| crystal | space group | theory | absorption cross section per particle volume (C<sub>abs</sub>/V) for a small sphere immersed in water, 400 to 700 nm [μm²/μm³] | absorption cross section per particle volume (C<sub>abs</sub>/V) for a small sphere immersed in water, 700 to 1350 nm [μm²/μm³] |
|---|---|---|---|---|
| D024 Pd<sub>3</sub>Hf | - | DFT-r2SCAN | 6.8 | 2.2 |
| Ni<sub>5</sub>MnSi | P4/mmm, no. 123 | DFT-r2SCAN | 14 | 4.6 |
| RhNbB<sub>3</sub> | Cmcm, no. 63 | DFT-r2SCAN | 12 | 4.5 |
| PdCuAuGa | Pmmm | DFT-r2SCAN | 21 | 5.6 |
| Al<sub>3</sub>Zr<sub>2</sub>C<sub>4</sub> | P6<sub>3</sub>/mmc, no. 194 | DFT-r2SCAN | 13 | 11 |
| NbTi<sub>2</sub>HfN<sub>4</sub> | P2/m, no. 10 | DFT-r2SCAN | 48 | 1.5 |
| Zn<sub>2</sub>Ru<sub>2</sub>YC | P4/mmm, no. 123 | DFT-r2SCAN | 17 | 6.2 |
| Sn<sub>2</sub>Ag<sub>3</sub>La<sub>2</sub> | C2/m, no. 12 | DFT-r2SCAN | 17 | 6.1 |